Calculated properties

According to r2SCAN+rVV10, SnS (P2_1/m, monoclinic) has a mean distance from S to its 5 nearest neighbours of 2.890 Å.